Computed values

H2 adsorbed on the Co/Si-terminated CoSi(100) surface by rev-vdW-DF2 (remark: this method missed its lab check on binding energies) => adsorption Gibbs free energy ΔG_ads(T, p) at T = 200 °C and p = 10 Pa, harmonic approximation 0.35 eV, adsorption Gibbs free energy ΔG_ads(T, p) at T = 300 °C and p = 10 Pa, harmonic approximation 0.55 eV, adsorption Gibbs free energy ΔG_ads(T, p) at T = 400 °C and p = 10 Pa, harmonic approximation 0.75 eV
CH3CH(CH3)NCCH2 adsorbed on the (111) facet of NiSi2 with Si as the terminating layer by r2SCAN+rVV10//rev-vdW-DF2 (remark: the same calculation in rev-vdW-DF2 missed its lab check on binding energies) => adsorption Gibbs free energy ΔG_ads(T, p) at T = 200 °C and p = 10 Pa, harmonic approximation -0.97 eV, adsorption Gibbs free energy ΔG_ads(T, p) at T = 300 °C and p = 10 Pa, harmonic approximation -0.66 eV, adsorption Gibbs free energy ΔG_ads(T, p) at T = 400 °C and p = 10 Pa, harmonic approximation -0.35 eV
CH3Br adsorbed on the (110) facet of Al3Ti with Al as the terminating layer by optB88-vdW//rev-vdW-DF2 (remark: the same calculation in rev-vdW-DF2 missed its lab check on binding energies) => adsorption Gibbs free energy ΔG_ads(T, p) at T = 200 °C and p = 10 Pa, harmonic approximation 0.65 eV, adsorption Gibbs free energy ΔG_ads(T, p) at T = 300 °C and p = 10 Pa, harmonic approximation 0.86 eV, adsorption Gibbs free energy ΔG_ads(T, p) at T = 400 °C and p = 10 Pa, harmonic approximation 1.06 eV
cyclo-C(CHCH2)CHCHCHCHCH_ads at the Mo(111) surface by optB88-vdW//rev-vdW-DF2 (remark: the same calculation in rev-vdW-DF2 missed its lab check on binding energies) => adsorption Gibbs free energy ΔG_ads(T, p) at T = 200 °C and p = 10 Pa, harmonic approximation -1.61 eV, adsorption Gibbs free energy ΔG_ads(T, p) at T = 300 °C and p = 10 Pa, harmonic approximation -1.30 eV, adsorption Gibbs free energy ΔG_ads(T, p) at T = 400 °C and p = 10 Pa, harmonic approximation -1.00 eV
WOBr3 adsorbate on W(110) by optB88-vdW//rev-vdW-DF2 (remark: the same calculation in rev-vdW-DF2 missed its lab check on binding energies; a bond is so stretched that an adsorbate may be little more than its pieces; some starts fell apart, so it may be short-lived) => adsorption Gibbs free energy ΔG_ads(T, p) at T = 200 °C and p = 10 Pa, harmonic approximation -3.65 eV, adsorption Gibbs free energy ΔG_ads(T, p) at T = 300 °C and p = 10 Pa, harmonic approximation -3.34 eV, adsorption Gibbs free energy ΔG_ads(T, p) at T = 400 °C and p = 10 Pa, harmonic approximation -3.03 eV
AlH2(Me-amd) adsorbed on Ru(0001), Me-amd: N,N'-dimethylacetamidinate by r2SCAN+rVV10//rev-vdW-DF2 (remark: the same calculation in rev-vdW-DF2 missed its lab check on binding energies; some starts fell apart, so it may be short-lived) => adsorption Gibbs free energy ΔG_ads(T, p) at T = 200 °C and p = 10 Pa, harmonic approximation -2.75 eV, adsorption Gibbs free energy ΔG_ads(T, p) at T = 300 °C and p = 10 Pa, harmonic approximation -2.48 eV, adsorption Gibbs free energy ΔG_ads(T, p) at T = 400 °C and p = 10 Pa, harmonic approximation -2.22 eV
CH3NCH2 adsorbed on the Al/Co-terminated CoAl(110) surface by RPBE//rev-vdW-DF2 (remark: the same calculation in rev-vdW-DF2 missed its lab check on binding energies) => adsorption Gibbs free energy ΔG_ads(T, p) at T = 200 °C and p = 10 Pa, harmonic approximation 0.40 eV, adsorption Gibbs free energy ΔG_ads(T, p) at T = 300 °C and p = 10 Pa, harmonic approximation 0.68 eV, adsorption Gibbs free energy ΔG_ads(T, p) at T = 400 °C and p = 10 Pa, harmonic approximation 0.96 eV
SiH3N(CH3)2 adsorbate on IrSi(011) with Si termination, indexed with axes b < a < c by optB88-vdW//rev-vdW-DF2 (remark: the same calculation in rev-vdW-DF2 missed its lab check on binding energies; a pose with a barely broken bond is lower; some starts fell apart, so it may be short-lived) => adsorption Gibbs free energy ΔG_ads(T, p) at T = 200 °C and p = 10 Pa, harmonic approximation -0.10 eV, adsorption Gibbs free energy ΔG_ads(T, p) at T = 300 °C and p = 10 Pa, harmonic approximation 0.18 eV, adsorption Gibbs free energy ΔG_ads(T, p) at T = 400 °C and p = 10 Pa, harmonic approximation 0.45 eV
MoOBr adsorbed on the Si-terminated (10-11) surface of hexagonal MoSi2 by rev-vdW-DF2 (remark: this method missed its lab check on binding energies) => adsorption Gibbs free energy ΔG_ads(T, p) at T = 200 °C and p = 10 Pa, harmonic approximation -4.02 eV, adsorption Gibbs free energy ΔG_ads(T, p) at T = 300 °C and p = 10 Pa, harmonic approximation -3.71 eV, adsorption Gibbs free energy ΔG_ads(T, p) at T = 400 °C and p = 10 Pa, harmonic approximation -3.41 eV
Al(CH3)2Cl adsorbed on Al-terminated γ-TiAl(110) by optB88-vdW//rev-vdW-DF2 (remark: the same calculation in rev-vdW-DF2 missed its lab check on binding energies) => adsorption Gibbs free energy ΔG_ads(T, p) at T = 200 °C and p = 10 Pa, harmonic approximation 0.09 eV, adsorption Gibbs free energy ΔG_ads(T, p) at T = 300 °C and p = 10 Pa, harmonic approximation 0.37 eV, adsorption Gibbs free energy ΔG_ads(T, p) at T = 400 °C and p = 10 Pa, harmonic approximation 0.65 eV
NO adsorbed on Si-terminated PtSi(011) (axes b < a < c) by optB88-vdW//rev-vdW-DF2 (remark: the same calculation in rev-vdW-DF2 missed its lab check on binding energies) => adsorption Gibbs free energy ΔG_ads(T, p) at T = 200 °C and p = 10 Pa, harmonic approximation -0.17 eV, adsorption Gibbs free energy ΔG_ads(T, p) at T = 300 °C and p = 10 Pa, harmonic approximation 0.09 eV, adsorption Gibbs free energy ΔG_ads(T, p) at T = 400 °C and p = 10 Pa, harmonic approximation 0.34 eV
AlCl3 adsorbate on Cu(111) by rev-vdW-DF2 (remark: this method missed its lab check on binding energies) => adsorption Gibbs free energy ΔG_ads(T, p) at T = 200 °C and p = 10 Pa, harmonic approximation -0.10 eV, adsorption Gibbs free energy ΔG_ads(T, p) at T = 300 °C and p = 10 Pa, harmonic approximation 0.13 eV, adsorption Gibbs free energy ΔG_ads(T, p) at T = 400 °C and p = 10 Pa, harmonic approximation 0.36 eV
AlH(CH3)Cl adsorbed on the Al/Rh-terminated RhAl(110) surface by RPBE//rev-vdW-DF2 (remark: the same calculation in rev-vdW-DF2 missed its lab check on binding energies) => adsorption Gibbs free energy ΔG_ads(T, p) at T = 200 °C and p = 10 Pa, harmonic approximation -0.57 eV, adsorption Gibbs free energy ΔG_ads(T, p) at T = 300 °C and p = 10 Pa, harmonic approximation -0.30 eV, adsorption Gibbs free energy ΔG_ads(T, p) at T = 400 °C and p = 10 Pa, harmonic approximation -0.05 eV
cyclo[C(CH2CH3)CH2CH2CH2CH]* on Al/Ni-terminated NiAl(110) by rev-vdW-DF2 (remark: this method missed its lab check on binding energies) => adsorption Gibbs free energy ΔG_ads(T, p) at T = 200 °C and p = 10 Pa, harmonic approximation 0.55 eV, adsorption Gibbs free energy ΔG_ads(T, p) at T = 300 °C and p = 10 Pa, harmonic approximation 0.81 eV, adsorption Gibbs free energy ΔG_ads(T, p) at T = 400 °C and p = 10 Pa, harmonic approximation 1.06 eV
adsorbed CH3N(CH3)CH2C(CH3)O on Al-terminated θ-CuAl2(001) by r2SCAN+rVV10//rev-vdW-DF2 (remark: the same calculation in rev-vdW-DF2 missed its lab check on binding energies) => adsorption Gibbs free energy ΔG_ads(T, p) at T = 200 °C and p = 10 Pa, harmonic approximation -1.59 eV, adsorption Gibbs free energy ΔG_ads(T, p) at T = 300 °C and p = 10 Pa, harmonic approximation -1.26 eV, adsorption Gibbs free energy ΔG_ads(T, p) at T = 400 °C and p = 10 Pa, harmonic approximation -0.93 eV
WOI2 adsorbed on Si-terminated t-WSi2(112) by rev-vdW-DF2 (remark: this method missed its lab check on binding energies; the surface itself rearranges; some starts fell apart, so it may be short-lived) => adsorption Gibbs free energy ΔG_ads(T, p) at T = 200 °C and p = 10 Pa, harmonic approximation -3.15 eV, adsorption Gibbs free energy ΔG_ads(T, p) at T = 300 °C and p = 10 Pa, harmonic approximation -2.84 eV, adsorption Gibbs free energy ΔG_ads(T, p) at T = 400 °C and p = 10 Pa, harmonic approximation -2.52 eV